First-principles data

- SrS (R3m): PBEsol lowest ω<sub>opt</sub>(Γ) (< 0 if imaginary) 94.59 cm^-1, κ<sub>l</sub>,avg (300 K) 5.650 W m⁻¹ K⁻¹, κ<sub>L</sub> (⊥ c, 300 K) 5.824 W m⁻¹ K⁻¹, κ<sub>L</sub> along the c axis at 300 K 5.300 W m⁻¹ K⁻¹, lattice thermal conductivity (κ<sub>xx</sub> + κ<sub>yy</sub> + κ<sub>zz</sub>)/3 at 300 K with one isotope per element 5.681 W m⁻¹ K⁻¹
- Al<sub>2</sub>AuPt<sub>3</sub>Y<sub>2</sub> (P3m1): N12-SX calculated bandgap energy 0.00 eV
- ordered K<sub>0.5</sub>Na<sub>0.5</sub>AgC<sub>2</sub>N<sub>2</sub> (P2/m), external pressure of 2 GPa: mTASK calculated bandgap energy 3.91 eV
- ordered Ba<sub>2</sub>Si<sub>0.5</sub>Ge<sub>0.5</sub>S<sub>2</sub>Se<sub>2</sub> (Pm), uniaxial strain ∥ [010]: +0.75%: DD-RSH-CAM calculated bandgap energy 3.90 eV